Simulation summary

cubic VF₃ [Pm3̄m, No. 221], 90-degree spiral spin configuration by HSE06 -> highest spin magnetic moment among all atomic sites 1.535 μ_B
monoclinic VBiSe₄ [C2/m, No. 12] by HSE06+D3(BJ) -> highest spin magnetic moment among all atomic sites 1.649 μ_B
KIn2TiCl6 [R3] by HSE06 -> highest spin magnetic moment among all atomic sites 0.886 μ_B
triclinic VFeSb₂O₈F₂ [P1̄, No. 2], at the lattice parameters of FeVP₂O₈F₂ by GAM -> highest spin magnetic moment among all atomic sites 3.130 μ_B
C14H8Fe2N6O4S4 [P-1], at 2 GPa by LDA+U -> highest spin magnetic moment among all atomic sites 3.030 μ_B
monoclinic GaNiLa₂O₆ [C2/m, No. 12], ferromagnetic (001) planes stacked antiferromagnetically by GAM -> highest spin magnetic moment among all atomic sites 0.729 μ_B
α-TiCl₃ [R3̄, No. 148] by TPSS -> highest spin magnetic moment among all atomic sites 0.836 μ_B
monoclinic TiCsSe₂ [C2/c, No. 15], biaxial ε_∥ = -1%, (100) plane by HSE06 -> highest spin magnetic moment among all atomic sites 0.902 μ_B, E_strained − E_unstrained 1.006 meV per atom, average in-plane stress (tensile positive) -0.368 GPa